Computed values

Compound & Symmetry & Case & Method & Remark & Result \\
\hline
copper indium aluminum oxide (Cu$_{2}$InAlO$_{4}$) & C2/m & +0.5% uniaxial strain along [100] & DFT-PBE & - & mean electron mass 0.52 m_e \\
ZnPb & P-6m2 & - & PET-MAD-S 1.6 (machine-learned potential) & - & energy of formation 0.22 eV/atom \\
potassium nickel oxide (KNiO$_{2}$) & I$\bar{4}$2d & - & DFT-PBE & - & density 3.497 g/cm³; mean distance to the nearest neighbour 2.074 Å; lattice constant a 5.710 Å; mean distance from the Ni site to its 4 nearest neighbours 1.843 Å \\
VSe (vanadium monoselenide) & P6$_{3}$/mmc & on the lattice of VP & DFT-r2SCAN & - & density of states within about 0.2 eV of the Fermi level 0.660 states/eV per atom \\
cobalt nickel ruthenium silicide (Co$_{2}$NiRuSi$_{8}$) & Pmm2 & - & DFT-PBEsol & doubtful: it includes the strain energy of another functional's geometry & energy of formation -0.47 eV/atom \\
MoTi$_2$CN$_2$ & P$\bar{3}$m1 & - & MACE-MPA-0 (machine-learned potential) & without LO-TO splitting & top optical phonon 644 cm-1 \\
hafnium niobium aluminum carbide (HfNbAlC) & P$\bar{3}$m1 & +1.5% uniaxial strain along [0001] & TPSS & - & density of states within about 0.2 eV of the Fermi level 0.331 states/eV per atom \\
InSe (indium monoselenide) & - & free-standing 2D crystal & DFT-PBEsol & - & ionization energy 6.01 eV \\